First-principles data

## POBr₂F(121) surface (Pnma, No. 62)
r2SCAN+rVV10 results
surface energy σ: 0.12 J/m²

## Pr₃Ge₂Si₂(001) surface (Immm, No. 71)
r²SCAN results
surface energy σ: 0.83 J/m²

## Al2Zr5N3 (R-3m), (01-15) surface
r²SCAN results
surface energy σ: 1.70 J/m²

## Bi2CoFeO6 (P4mm), (112) surface
r²SCAN results
surface energy σ: 0.85 J/m²

## AlFe₅Mn₂(113) surface (P4/mmm, No. 123)
r²SCAN results
surface energy σ: 2.36 J/m²

## K₃HP₂O₆F₂(101̄) surface (Cc, No. 9)
r²SCAN results
remark: perhaps lowered by a distortion
surface energy σ: 0.50 J/m²

## K2BaF4 (I41/amd), (100) surface
r²SCAN results
surface energy σ: 0.39 J/m²

## CdLiSb(101̄0) surface (P6₃mc, No. 186)
r²SCAN results
surface energy σ: 0.37 J/m²

## AlPSe₂S₂(010) surface (P222, No. 16)
r²SCAN results
surface energy σ: 0.32 J/m²

## Al₄SiO₈(201̄) surface (C2/m, No. 12)
r²SCAN results
surface energy σ: 1.19 J/m²

## Hf₃Ba₄O₁₀(001) surface (I4/mmm, No. 139)
r²SCAN results
surface energy σ: 0.57 J/m²

## SnLi₄Se₄(210) surface (Pnma, No. 62)
r2SCAN+rVV10 results
remark: perhaps lowered by a distortion
surface energy σ: 0.38 J/m²

## AlSm₄Se₂(130) surface (Cmcm, No. 63)
r2SCAN+rVV10 results
surface energy σ: 0.93 J/m²

## Sn₂CdBeP₄(114) surface (I4̄, No. 82)
r2SCAN+rVV10 results
remark: may be polar
surface energy σ: 0.97 J/m²

## Ca₂Ba₃Si₂N₆(112̄) surface (C2/c, No. 15)
r²SCAN results
surface energy σ: 0.88 J/m²

## SnIn₂ZnP₄(211) surface (I4̄, No. 82)
r²SCAN results
surface energy σ: 0.88 J/m²

## BiTl₂SbTe₄(111) surface (P2/m, No. 10)
r2SCAN+rVV10 results
surface energy σ: 0.31 J/m²

## Ca₂PH(0001) surface (R3̄m, No. 166)
r²SCAN results
remark: may be polar
surface energy σ: 0.80 J/m²

## HfLi₂TeO₆(011̄5) surface (R3, No. 146)
r²SCAN results
remark: may be polar
surface energy σ: 1.65 J/m²

## MgNdAsO(101) surface (P4/nmm, No. 129)
r2SCAN+rVV10 results
surface energy σ: 1.11 J/m²

## Ga₈Ni₃Y₃(123) surface (Immm, No. 71), no spin
r²SCAN results
surface energy σ: 1.32 J/m²

## Zr₅S₂(100) surface (C2/c, No. 15)
r²SCAN results
surface energy σ: 1.51 J/m²

## InSbSe₂(0001) surface (R3̄m, No. 166)
r2SCAN+rVV10 results
surface energy σ: 0.34 J/m²

## IrCo(101̄1) surface (P6̄m2, No. 187)
r²SCAN results
surface energy σ: 2.59 J/m²